Calculated properties

crystal, case, functional, remark, standard Gibbs energy change at 25 °C [kJ/mol]
"the aqueous conversion of C4H5O4⁻ (singlet, protonated at carboxyl O) to C4H5O4⁻ (singlet, closed by a hydrogen bond from an acidic OH to another of its oxygens, protonated at carboxyl O)", "ligand, in any protonation state: succinate", PBE0-D3(BJ)/SMD//B3LYP-D4 with no outer waters, not checked against measurements, -24.5
"the aqueous conversion of [Cu(NH2OH)(H2O)5]²⁺ (octahedral, doublet, ligand bound by 1 amine N, protonated at O on N) to [Cu(NH2OH)(H2O)4]²⁺ (square pyramidal, doublet, ligand bound by 1 amine N, protonated at O on N)", "balanced by liquid water; ligand, in any protonation state: hydroxylamine", LC-ωPBE-D3(BJ)/SMD//B3LYP-D4 with no outer waters, not checked against measurements, 3.1
"aqueous conversion of [CrF2(H2O)3] (square pyramidal, quintet) to [CrF2(H2O)2] (square planar, quintet)", reaction balanced with liquid water, r²SCAN-D4/SMD//B3LYP-D4 with no outer waters, not checked against measurements, -3.0
"aqueous conversion of [Sn(C6H5O7)(H2O)]⁻ (distorted seesaw, singlet, ligand bound by 1 alcohol O and 2 carboxyl O, protonated at carboxyl O) to [Sn(C6H5O7)]⁻ (trigonal pyramidal, singlet, ligand bound by 1 alcohol O and 2 carboxyl O, protonated at carboxyl O)", "balanced by liquid water; ligand, in any protonation state: citrate", LC-ωPBE-D3(BJ)/SMD//B3LYP-D4 with no outer waters, not checked against measurements, -13.3
"aqueous conversion of [WO2(C3H3O4)(OH)(H2O)] (distorted octahedral, singlet, ligand bound by 2 carboxyl O, protonated at carboxyl O) to [WO2(C3H3O4)(OH)(H2O)] (octahedral, singlet, ligand bound by 2 carboxyl O, protonated at carboxyl O)", "ligand, in any protonation state: malonate", ωB97M-V/SMD//B3LYP-D4 with no outer waters, not checked against measurements, 8.6
"aqueous conversion of [Cu(C2H4NO2)(H2O)4]⁺ (octahedral, doublet, ligand bound by 1 amine N and 1 carboxyl O) to [Cu(C2H4NO2)(H2O)2]⁺ (square planar, doublet, ligand bound by 1 amine N and 1 carboxyl O)", "balanced by liquid water; ligand, in any protonation state: glycinate", LC-ωPBE-D3(BJ)/SMD//B3LYP-D4 with no outer waters, not checked against measurements, -3.8
"aqueous conversion of [ZrCl3(OH)(H2O)2] (distorted octahedral, singlet) to [ZrCl3(OH)(H2O)3] (capped trigonal prismatic, singlet)", reaction balanced with liquid water, PBE0-D3(BJ)/SMD//B3LYP-D4 with no outer waters, not checked against measurements, 26.5
"aqueous conversion of [Hf(H2O)8]⁴⁺ (square antiprismatic, singlet) to [Hf(H2O)9]⁴⁺ (tricapped trigonal prismatic, singlet)", reaction balanced with liquid water, LC-ωPBE-D3(BJ)/SMD//B3LYP-D4 with no outer waters, not checked against measurements, 32.3
"the aqueous conversion of [NbO(C6H5O2)(OH)2(H2O)] (distorted octahedral, singlet, ligand bound by 1 phenolic O and 1 phenolic OH, protonated at coordinated phenolic O) to [NbO(C6H5O2)(OH)2(H2O)2] (octahedral, singlet, ligand bound by 1 phenolic O, protonated at phenolic O)", "balanced by liquid water; ligand, in any protonation state: catecholate", r²SCAN-D4/SMD//B3LYP-D4 with no outer waters, not checked against measurements, 8.9
"the aqueous conversion of [Ni(NH2OH)(H2O)5]²⁺ (octahedral, triplet, ligand bound by 1 amine N, protonated at O on N) to [Ni(NH2OH)(H2O)5]²⁺ (octahedral, triplet, ligand bound by 1 O on N, protonated at amine N)", "ligand, in any protonation state: hydroxylamine", r²SCAN-D4/SMD//B3LYP-D4 with no outer waters, not checked against measurements, 4.5
"aqueous conversion of [Ti(SO3)(OH)2(H2O)2] (distorted octahedral, singlet, ligand bound by 2 O) to [Ti(SO3)(OH)2(H2O)3] (octahedral, singlet, ligand bound by 1 O)", "balanced by liquid water; ligand, in any protonation state: sulfite", LC-ωPBE-D3(BJ)/SMD//B3LYP-D4 with no outer waters, not checked against measurements, 28.0
"aqueous conversion of [MoO2(PO4)(OH)(H2O)]²⁻ (octahedral, singlet, ligand bound by 2 phosphoryl O) to [MoO3(HPO4)]²⁻ (tetrahedral, singlet, ligand bound by 1 phosphoryl O, protonated at phosphoryl O)", "balanced by liquid water; ligand, in any protonation state: phosphate", ωB97M-V/SMD//B3LYP-D4 with 12 explicit outer waters and a learned potential's vibrations, not checked against measurements; unsure by about 10 kJ/mol, 23.0
"the aqueous conversion of [RuF(OH)3(H2O)2] (octahedral, triplet) to [RuF(OH)3(H2O)2] (octahedral, singlet)", -, LC-ωPBE-D3(BJ)/SMD//B3LYP-D4 with no outer waters, not checked against measurements, 47.2
"aqueous conversion of [Ce(H3SiO4)(OH)(H2O)6]⁺ (square antiprismatic, doublet, ligand bound by 1 O, protonated at O ×3) to [Ce(H3SiO4)(OH)(H2O)4]⁺ (octahedral, doublet, ligand bound by 1 O, protonated at O ×3)", "balanced by liquid water; ligand, in any protonation state: silicate", r²SCAN-D4/SMD//B3LYP-D4 with no outer waters, "not checked against measurements; Ce's f orbital was held fixed, which can move it by several kJ/mol", 13.0
"the aqueous conversion of [SnCl2(H2O)4]²⁺ (octahedral, singlet) to [SnCl2(H2O)5]²⁺ (pentagonal bipyramidal, singlet)", balanced by liquid water, PBE0-D3(BJ)/SMD//B3LYP-D4 with no outer waters, not checked against measurements, 16.1
"aqueous conversion of [V(H2O)6]³⁺ (octahedral, triplet) to [V(H2O)7]³⁺ (capped octahedral, triplet)", reaction balanced with liquid water, r²SCAN-D4/SMD//B3LYP-D4 with no outer waters, not checked against measurements, 25.1